Simulation summary

Ta₆NbW (Cmmm) by r²SCAN → interband part of Im ε(ω) at a photon energy of 0.5 eV 38, interband part of Im ε(ω) at a photon energy of 0.75 eV 13, interband part of Im ε(ω) at a photon energy of 1 eV 7.9, interband part of Im ε(ω) at a photon energy of 1.25 eV 7.1, interband part of Im ε(ω) at a photon energy of 1.5 eV 7.8, interband part of Im ε(ω) at a photon energy of 2 eV 9.8
γ-TiAl (P4/mmm) by r²SCAN → interband part of Im ε(ω) at a photon energy of 3 eV 13, interband part of Im ε(ω) at a photon energy of 5 eV 11